Simulation summary

Compound	Space group	Case	Functional	Remark	Result
ordered Sc0.6In0.4N	C2/m	(100) slab, t_film = 18.7 Å	GGA-PBE	-	average nearest-neighbour interatomic distance 2.214 Å; z_max − z_min of the slab's atomic positions 17.49 Å; minimum nearest-neighbour distance 2.007 Å
Zn2CdS3	I-4m2	Cl_S center (next to 2 Cd and 2 Zn), substitution level 1/15	r2SCAN+D3(BJ)-ATM	-	computed largest Eg near the Fermi energy 1.994 eV; computed energy of the lowest unoccupied state relative to the highest occupied state 0.000 eV
Ge2Sb2Te5	Cm	(010) slab, t_film = 9.0 Å	GGA-PBEsol	-	average nearest-neighbour interatomic distance 2.795 Å; z_max − z_min of the slab's atomic positions 6.575 Å; minimum nearest-neighbour distance 2.693 Å
CoCu5	P2/m	(001) surface, 6.2 Å film	RPBE	doubtful: it includes the strain energy of another functional's geometry	surface energy per unit area 1.52 J m⁻²
Ca2P	R-3m	(11-20) slab, t_film = 18.7 Å	PET-MAD-S 1.6 (machine-learned potential)	-	surface energy per unit area 0.82 J m⁻²
As2Te3	-	sheet	GGA-PBEsol	-	a-axis lattice constant 3.977 Å; unit-cell parameter b 10.01 Å; vertical height h between the lowest and highest atoms 5.955 Å
NiMoSi	-	film, in (110) orientation,, slab thickness of about 10 Å, indexed in the ordered cell, Mo atoms nearest the surface replaced with V	r²SCAN	-	magnetic moment per atom 0.51 Bohr magnetons per atom
SnPbSeTe	R3m	(11-20) slab, t_film = 8.8 Å	GGA-PBE	doubtful: it includes the strain energy of another functional's geometry	surface energy per unit area 0.20 J m⁻²
TaW3S8	P-6m2	-	GGA-PBEsol	-	electronic density of states near the Fermi level (within about 0.4 eV) 0.174 states/eV per atom
D022 Ni3Nb	-	(100) slab, t_film = 7.2 Å	WC	doubtful: it includes the strain energy of another functional's geometry	surface energy per unit area 2.87 J m⁻²
monoclinic Li2SO4	-	(001) slab, t_film = 7.9 Å	SCAN	-	valence band maximum below the vacuum level 7.32 eV
W6Re	C2/m	-	GGA-PBEsol	-	incompressibility 332 GPa
InScO3	R-3	-	WC	doubtful: it includes the strain energy of another functional's geometry	heat of formation -2.61 eV atom⁻¹
ordered KBr0.75Cl0.25	Im-3m	S_Br center, substitution level 1/12	optB88-vdW	doubtful: it includes the strain energy of another functional's geometry	energy of substitution 2.99 eV
ordered In0.5Ga0.5S0.5Se0.5	P-6m2	P_Se center, substitution level 1/8	rVV10	doubtful: the moment doesn't fit the electron count, so bands are partly filled on this k-mesh	computed energy of the lowest unoccupied state relative to the highest occupied state 0.000 eV
ordered Zr0.5Ti0.5Si0.5Ge0.5	P21/m	(010) slab, t_film = 3.7 Å	GGA-PBEsol	-	average nearest-neighbour interatomic distance 2.570 Å; z_max − z_min of the slab's atomic positions 2.207 Å; minimum nearest-neighbour distance 2.381 Å
ZrSiS	P4/nmm	(100) slab, t_film = 8.8 Å	r²SCAN	-	workfunction 4.55 eV
Nb2TaCN2	Immm	Hf_Nb center, 25% Hf substitution	r2SCAN+rVV10	-	electronic density of states near the Fermi level (within about 0.4 eV) 0.360 states/eV per atom
NbO2	P63/mmc	-	PBE+D3(BJ)	-	electronic density of states near the Fermi level (within about 0.2 eV) 0.775 states/eV per atom
SnCuO2	P4mm	atomically thin sheet, 2L	PBEsol+D3(BJ)	doubtful: the k-mesh, or the interpolation on it, may be too coarse	workfunction 5.03 eV
TaIrSi2	Pmn21	(100) surface, 4.1 Å film	DFT-LDA	doubtful: it includes the strain energy of another functional's geometry	surface energy per unit area 1.73 J m⁻²
ordered In0.5Al0.5N	I-42d	-	rev-vdW-DF2	doubtful: it includes the strain energy of another functional's geometry	heat of formation -0.76 eV atom⁻¹
ordered Si2.5Ge1.5C	Cm	Al_Si center (site 3 of 5), substitution level 1/15	r²SCAN	-	electronic density of states near the Fermi level (within about 0.4 eV) 0.131 states/eV per atom
211 MAX phase AlNb2C	-	(11-20) slab, t_film = 7.7 Å	GGA-PBEsol	-	average nearest-neighbour interatomic distance 2.277 Å; z_max − z_min of the slab's atomic positions 6.152 Å; minimum nearest-neighbour distance 2.061 Å